Q: What does PET-MAD-S 1.6+D3(BJ) (machine-learned potential) give for monoclinic K2H2TeS (Cm) (remark: doubtful)?
A: The mixing enthalpy with respect to P1 KHTe and P1 KHS is 11.95 meV per atom.